Simulation summary

## 4H-SiC (space group P63mc), Cl on C's site next to interstitial O, 4H polytype, charge +3, C1 symmetry, atom: the defect's O, with 1 C and 1 Si as neighbours
r²SCAN results
remark: the structure may be metastable in r2SCAN
on-site force constant (stiffest axis, with all other atoms held): 54.7 eV/Å²
on-site force constant (middle axis, with all other atoms held): 15.7 eV/Å²
on-site force constant (softest axis, with all other atoms held): 3.84 eV/Å²

## monoclinic HfO₂ (space group #14), Si_Hf-Sc_Hf pair, charge -1, C1 symmetry, atom: the defect's Si, with 4 O as neighbours
r²SCAN results
on-site force constant (stiffest axis, with all other atoms held): 40.7 eV/Å²
on-site force constant (middle axis, with all other atoms held): 35.8 eV/Å²
on-site force constant (softest axis, with all other atoms held): 27.9 eV/Å²

## diamond cubic Si, Cuᵢ-Al_Si pair, charge 0, C3v symmetry, atom: the defect's Al, with 4 Si and 1 Cu as neighbours
r²SCAN results
on-site force constant (stiffest axis, with all other atoms held): 19.0 eV/Å²
on-site force constant (middle axis, with all other atoms held): 7.93 eV/Å²
on-site force constant (softest axis, with all other atoms held): 7.66 eV/Å²

## α-quartz SiO2 (space group P3221), interstitial O next to interstitial O, charge -2, C1 symmetry, atom: the other of the defect's two O, with 1 O and 1 Si as neighbours
r²SCAN results
remark: further local modes may be missing
on-site force constant (stiffest axis, with all other atoms held): 29.9 eV/Å²
on-site force constant (middle axis, with all other atoms held): 21.9 eV/Å²
on-site force constant (softest axis, with all other atoms held): 8.61 eV/Å²

## monoclinic ZrO2 (space group P21/c), interstitial N, charge +3, C1 symmetry, atom: the defect's N, with 2 O and 2 Zr as neighbours
r²SCAN results
on-site force constant (stiffest axis, with all other atoms held): 54.5 eV/Å²
on-site force constant (middle axis, with all other atoms held): 49.5 eV/Å²
on-site force constant (softest axis, with all other atoms held): 10.6 eV/Å²

## β-Si₃N₄, Oᵢ-Oᵢ pair, charge -2, C1 symmetry, atom: the defect's O with the shorter distance to its nearest Si, with 2 Si as neighbours
r²SCAN results
remark: the defect has a further local mode, which wasn't calculated
on-site force constant (stiffest axis, with all other atoms held): 40.1 eV/Å²
on-site force constant (middle axis, with all other atoms held): 15.9 eV/Å²
on-site force constant (softest axis, with all other atoms held): 12.0 eV/Å²

## α-Al2O3 (space group R-3c), C on O's site, charge +3, C1 symmetry, atom: the defect's C, with 2 O and 3 Al as neighbours
r²SCAN results
on-site force constant (stiffest axis, with all other atoms held): 33.7 eV/Å²
on-site force constant (middle axis, with all other atoms held): 24.4 eV/Å²
on-site force constant (softest axis, with all other atoms held): 14.1 eV/Å²